Crystal	Space group	System	Functional	Remark	Result
Ag₃AsS₄	Pmn2₁	Zn on the Ag site (Zn_Ag) (site 2 of 2), 1 in 12	HSE06	doubtful	calculated largest energy gap near the Fermi level 0.827 eV
Ag₄SiSe₄	Cm	(010) facet, 8.8 Å film	HISS	-	E_vac − E_VBM 6.30 eV